Computed values

additional Cl atom in a-Ir₄₅Ta₅₅, zero-point energy omitted, average of the model structures; RPBE on rescaled r²SCAN geometries (remark: not checked against measurements; an unconverged hop may be higher; for H in metallic glasses such barriers are mostly above the measured ones; a learned potential made the glass); per-atom activation energy of the permeation coefficient with Cl₂ gas as the reference state: 3.67 eV